Cu2In2SiS6 (Cc), n-type conduction by HSE06 + spin-orbit coupling => thermopower S with 1e+18 carriers/cm³ at 900 K -463 μV/K, thermopower S with 1e+19 carriers/cm³ at 900 K -270 μV/K, thermopower S with 1e+20 carriers/cm³ at 900 K -108 μV/K
YAl3N4 (Cm), n-type conduction by HSE06 + spin-orbit coupling => thermopower S with 1e+18 carriers/cm³ at 900 K -477 μV/K, thermopower S with 1e+19 carriers/cm³ at 900 K -283 μV/K, thermopower S with 1e+20 carriers/cm³ at 900 K -114 μV/K
BaHCl (P4/nmm), holes by r2SCAN + spin-orbit coupling => thermopower S with 1e+18 carriers/cm³ at 900 K 796 μV/K, thermopower S with 1e+19 carriers/cm³ at 900 K 598 μV/K, thermopower S with 1e+20 carriers/cm³ at 900 K 400 μV/K, thermopower S with 1e+21 carriers/cm³ at 900 K 206 μV/K
ordered Ge0.5Si0.5S2 (I-4), hole-type charge carriers by r2SCAN + spin-orbit coupling => thermopower S with 1e+18 carriers/cm³ at 900 K 830 μV/K, thermopower S with 1e+19 carriers/cm³ at 900 K 631 μV/K, thermopower S with 1e+20 carriers/cm³ at 900 K 433 μV/K, thermopower S with 1e+21 carriers/cm³ at 900 K 239 μV/K
Mg2ZnSe2S (Cmc21), holes by HSE06 + spin-orbit coupling => thermopower S with 1e+18 carriers/cm³ at 900 K 716 μV/K, thermopower S with 1e+19 carriers/cm³ at 900 K 518 μV/K, thermopower S with 1e+20 carriers/cm³ at 900 K 324 μV/K, thermopower S with 1e+21 carriers/cm³ at 900 K 150 μV/K
Ba2MgAsP (Cmc2_1), hole-type charge carriers by r2SCAN + spin-orbit coupling (remark: The undoped crystal's own electrons and holes change the coefficient by 10 μV/K or more up to 10¹⁸ per cm³ at 900 K, and the second set's often at heavier doping and lower temperature too. Those values hang on the gap, and on giving electrons and holes the same relaxation time. r2SCAN usually makes a gap too narrow. HSE06 gives these bands a gap of 1.37 eV) => thermopower S with 1e+18 carriers/cm³ at 900 K 617 μV/K, thermopower S with 1e+19 carriers/cm³ at 900 K 443 μV/K, thermopower S with 1e+20 carriers/cm³ at 900 K 253 μV/K, thermopower S with 1e+21 carriers/cm³ at 900 K 101 μV/K
pyrite-type PdN2 (Pa-3), electrons by r2SCAN + spin-orbit coupling (remark: The undoped crystal's own electrons and holes change the coefficient by 10 μV/K or more up to 10²⁰ per cm³ at 300 K, up to 10²¹ at 600 K and up to 10²¹ at 900 K, and the second set's often at heavier doping and lower temperature too. Those values, of which some even have their sign reversed, hang on the gap, and on giving electrons and holes the same relaxation time. r2SCAN usually makes a gap too narrow. HSE06 gives these bands a gap of 0.16 eV) => thermopower S with 1e+18 carriers/cm³ at 900 K 11 μV/K, thermopower S with 1e+19 carriers/cm³ at 900 K 9 μV/K, thermopower S with 1e+20 carriers/cm³ at 900 K -2 μV/K, thermopower S with 1e+21 carriers/cm³ at 900 K -66 μV/K
Mg3(AsO4)2 (P2_1/c), hole-type charge carriers by r2SCAN + spin-orbit coupling (remark: The holes are so heavy that they may hop rather than move in bands, which the calculation assumes) => thermopower S with 1e+18 carriers/cm³ at 900 K 889 μV/K, thermopower S with 1e+19 carriers/cm³ at 900 K 690 μV/K, thermopower S with 1e+20 carriers/cm³ at 900 K 492 μV/K, thermopower S with 1e+21 carriers/cm³ at 900 K 292 μV/K
Li2PtH2 (Immm), hole-type charge carriers by HSE06 + spin-orbit coupling => thermopower S with 1e+18 carriers/cm³ at 900 K 15 μV/K, thermopower S with 1e+19 carriers/cm³ at 900 K 15 μV/K, thermopower S with 1e+20 carriers/cm³ at 900 K 14 μV/K, thermopower S with 1e+21 carriers/cm³ at 900 K 9 μV/K
Ba2LaSbO6 (C2/m), n-type conduction by HSE06 + spin-orbit coupling => thermopower S with 1e+18 carriers/cm³ at 900 K -644 μV/K, thermopower S with 1e+19 carriers/cm³ at 900 K -447 μV/K, thermopower S with 1e+20 carriers/cm³ at 900 K -259 μV/K, thermopower S with 1e+21 carriers/cm³ at 900 K -109 μV/K
PbZrO3 (R-3), hole-type charge carriers by r2SCAN + spin-orbit coupling => thermopower S with 1e+18 carriers/cm³ at 900 K 675 μV/K, thermopower S with 1e+19 carriers/cm³ at 900 K 477 μV/K, thermopower S with 1e+20 carriers/cm³ at 900 K 283 μV/K, thermopower S with 1e+21 carriers/cm³ at 900 K 109 μV/K
MgSc2HfN4 (P2/m), n-type conduction by r2SCAN + spin-orbit coupling (remark: The undoped crystal's own electrons and holes change the coefficient by 10 μV/K or more up to 10¹⁸ per cm³ at 300 K, up to 10¹⁹ at 600 K and up to 10²⁰ at 900 K, and the second set's often at heavier doping and lower temperature too. Those values hang on the gap, and on giving electrons and holes the same relaxation time. r2SCAN usually makes a gap too narrow. HSE06 gives these bands a gap of 0.72 eV) => thermopower S with 1e+18 carriers/cm³ at 900 K -89 μV/K, thermopower S with 1e+19 carriers/cm³ at 900 K -114 μV/K, thermopower S with 1e+20 carriers/cm³ at 900 K -152 μV/K